DFT results

Sr$_{2}$PdF$_{6}$ (Cmce, No. 64) by DFT (r2SCAN) → highest polar longitudinal frequency 568 cm-1
La$_{4}$N$_{2}$S$_{3}$ (Pnnm, No. 58), free carriers (electrons) by HSE06 + SOC → Seebeck coefficient at 600 K (doping 1e+18 per cm³) -594 μV/K, Seebeck coefficient at 600 K (doping 1e+19 per cm³) -396 μV/K, Seebeck coefficient at 600 K (doping 1e+20 per cm³) -208 μV/K, Seebeck coefficient at 600 K (doping 1e+21 per cm³) -57 μV/K
RbVOF$_{3}$ (Pbam, No. 55) by r2SCAN+U and HSE06 → electronic permittivity 2.29, ionic permittivity 4.17, refractive index 1.51, birefringence 0.040, reflectance below the gap 0.042, electronic polarisability 6.92 Å³ per formula unit
Li2SnS3 (C2/c), electrons by HSE06 + SOC → highest power factor over relaxation time (with a coefficient of at least 100 microvolt per K, 300 K) 8.2 ×10¹⁰ W/(m K² s)